Simulation summary

compound & space group & system & functional & remark & result \\
\hline
HfWTiO6 & Imm2 & - & MACE-MPA-0 (machine-learned potential) & without LO-TO splitting & highest zone-center phonon 620 cm-1 \\
VMoSeTe3 & P3m1 & on the lattice of WMoSeTe3 & rev-vdW-DF2 & - & magnetic moment 0.14 μB/atom \\
trigonal WMoSi & P3m1, trigonal & - & PET-OMat-S (machine-learned potential) & - & volume 15.2 Å³/atom \\
orthorhombic NiAl & Cmcm, orthorhombic & - & PBE & - & density of states within about 0.2 eV of the Fermi level 0.420 states/eV per atom; mean Fermi velocity 6.136 10⁵ m/s \\
tetragonal BaAg$_2$V$_2$O$_7$ & I4/mmm, tetragonal & - & PBE+U & - & formation energy -1.91 eV/atom \\
rhombohedral PtAuIn$_4$ & R$\bar{3}$m, rhombohedral & +0.75% (0001) biaxial strain & PBEsol & - & lattice constant a 4.590 Å; lattice constant c 22.18 Å; density 10.48 g/cm³; mean distance to the nearest neighbour 2.760 Å; shortest distance from Pt to its first shell of neighbours 2.725 Å; longest distance from Pt to its first shell of neighbours 2.781 Å \\
rhombohedral CdZn$_4$S$_5$ & R3m, rhombohedral & +1.5% uniaxial deformation along [0001] & PBEsol & - & lattice constant a 3.826 Å; lattice constant c 48.31 Å; density 4.345 g/cm³; mean distance to the nearest neighbour 2.348 Å; shortest distance from Cd to its first shell of neighbours 2.475 Å; longest distance from Cd to its first shell of neighbours 2.523 Å \\
tetragonal Ba$_2$PbSnO$_6$ & P4/mmm, tetragonal & -1% uniaxial deformation along [110] & r2SCAN & - & volume 14.9 Å³/atom \\